{"compound": "Ba2CaTeO6", "space_group": "Fm-3m", "method": "r2SCAN meta-GGA", "formation energy [eV/atom]": -2.6}